Calculated properties

gaseous CdBr2, name: cadmium dibromide by ωB97X-D3(BJ) => r(Cd-Br) (center to ligand) 2.391 Å, ∠Br–Cd–Br 180 degrees